Computed values

When a neutral Mg atom interacting with a neutral Kr atom in vacuum (lowest electronic state found, positive if the Kr end is positive) is calculated with scalar-relativistic r2SCAN, the dipole moment at a separation of 1.8 Å is 4.96 D, the dipole moment at a separation of 2 Å is 4.76 D, the dipole moment at a separation of 2.2 Å is 4.29 D, the dipole moment at a separation of 2.4 Å is 3.66 D, the dipole moment at a separation of 2.6 Å is 2.97 D and the dipole moment at a separation of 2.8 Å is 2.30 D.
We ran ωB97M-V without VV10//ωB97X-D3(BJ) on gaseous Ta(NtBu) (name: (tert-butylimido)tantalum) and found that its molecular dipole moment is 0.40 D.
When gaseous BH2(NMe2) is calculated with PBE0-D3(BJ), the μ is 1.97 D, the HOMO level is -7.44 eV, the theoretical ΔE<sub>HOMO</sub>-LUMO is 7.25 eV, the ZPE is 275.4 kJ mol⁻¹, the standard entropy S° at 298 K is 289 J/(mol K) and the harmonic IR peak position of the most intense band is 2648 cm⁻¹.
When gaseous Nb(CH3O)4Cl is calculated with ωB97X-D3(BJ), the molecular dipole moment is 2.16 D.